DFT results

Formula & Symmetry & Case & Functional & Remark & Result \\
\hline
MoNb$_5$Ti$_2$ (1 0 0) & I4/mmm, No. 139 & thickness t = 4.6 Å & r²SCAN+D3(BJ)-ATM & - & electronic DOS in a window of about ±0.2 eV centered on the Fermi energy 1.336 states/eV per atom \\
Au$_2$Bi$_2$Ge & P$\bar{1}$, No. 2 & - & r2SCAN & - & electronic DOS in a window of about ±0.2 eV centered on the Fermi energy 0.420 states/eV per atom \\
PdAu4Ag4 & I4/mmm & (001) surface, 6.0 Å film & PBEsol & doubtful: the k-mesh, or the interpolation on it, may be too coarse & electronic DOS in a window of about ±0.2 eV centered on the Fermi energy 0.310 states/eV per atom \\
Mo$_3$N$_2$ & R$\bar{3}$m, No. 166 & - & HSE06 & - & electronic DOS in a window of about ±0.2 eV centered on the Fermi energy 0.416 states/eV per atom \\
Ga$_2$Rh$_2$Y & P4/nmm, No. 129 & - & BLYP & - & electronic DOS in a window of about ±0.2 eV centered on the Fermi energy 0.529 states/eV per atom \\
In$_2$Ir$_2$Sr (1 0 0) & I4/mmm, No. 139 & thickness t = 9.0 Å & r²SCAN+SOC & doubtful & electronic DOS in a window of about ±0.2 eV centered on the Fermi energy 0.499 states/eV per atom \\
NiPt$_8$ (1 0 0) & I4/mmm, No. 139 & thickness t = 4.1 Å & PBEsol+SOC & doubtful & electronic DOS in a window of about ±0.2 eV centered on the Fermi energy 1.983 states/eV per atom; maximum local spin moment 0.501 μB; magnitude of the largest atomic orbital magnetic moment 0.039 μB \\
Ge$_2$IrMg$_4$Rh (11$\bar{2}$0) & P$\bar{6}$m2, No. 187 & thickness t = 6.4 Å & PBEsol & doubtful & electronic DOS in a window of about ±0.2 eV centered on the Fermi energy 0.510 states/eV per atom \\
Al$_2$CuIrRu$_2$ (1 1 0) & P4/mmm, No. 123 & thickness t = 8.4 Å & r2SCAN & - & electronic DOS in a window of about ±0.2 eV centered on the Fermi energy 0.892 states/eV per atom \\
Ge$_6$Ta$_2$W (0 0 1) & C222, No. 21 & thickness t = 13.4 Å & PBEsol & - & electronic DOS in a window of about ±0.2 eV centered on the Fermi energy 0.585 states/eV per atom \\
CoCu$_2$ (0 0 1) & P2/m, No. 10 & thickness t = 18.5 Å & HSEsol & - & electronic DOS in a window of about ±0.2 eV centered on the Fermi energy 0.250 states/eV per atom; spin polarisation in the vicinity of the Fermi level -9.80 %; maximum local spin moment 2.210 μB \\
Co2PtNi3Al6 & - & (100) film, about 12 Å thick ({102} on the underlying tetragonal axes) & HSE12 & - & electronic DOS in a window of about ±0.2 eV centered on the Fermi energy 0.200 states/eV per atom; spin polarisation in the vicinity of the Fermi level 19.25 %; maximum local spin moment 1.698 μB \\
Pb$_6$S$_5$ (1 1 0) & C2/m, No. 12 & thickness t = 17.6 Å & LDA & - & electronic DOS in a window of about ±0.2 eV centered on the Fermi energy 0.268 states/eV per atom \\
Ca$_5$In$_4$Zn & P4/mmm, No. 123 & - & HSE06 & - & electronic DOS in a window of about ±0.2 eV centered on the Fermi energy 0.388 states/eV per atom \\
Co$_3$Cu$_4$ & R3m, No. 160 & - & r2SCAN & - & electronic DOS in a window of about ±0.2 eV centered on the Fermi energy 0.497 states/eV per atom; spin polarisation in the vicinity of the Fermi level -45.81 %; maximum local spin moment 1.922 μB \\
Fe$_5$NbV$_4$ (1 1 0) & P4/mmm, No. 123 & thickness t = 5.9 Å & r2SCAN & doubtful & electronic DOS in a window of about ±0.2 eV centered on the Fermi energy 0.860 states/eV per atom; spin polarisation in the vicinity of the Fermi level -16.90 %; maximum local spin moment 2.727 μB \\